Pb2ZrTiO6 [P4mm] / r²SCAN (remark: doubtful: it includes the strain energy of another functional's geometry) / ΔE_f: -2.67 eV/atom